Rb2Ga2As2O7 in No. 164 by DFT-r2SCAN => dNN(Ga–O) 1.76 Å, dNN(As–O) 1.79 Å, dNN(Rb–O) 2.98 Å
GeSi2As4 in No. 121 by DFT-r2SCAN => dNN(Si–As) 2.40 Å, dNN(Ge–As) 2.46 Å
Cu2V2O7 in P-1 by DFT-r2SCAN => dNN(V–O) 1.66 Å, dNN(Cu–O) 1.88 Å
SrAgAl2 in R3m by DFT-r2SCAN => dNN(Ag–Al) 2.58 Å, dNN(Sr–Ag) 3.31 Å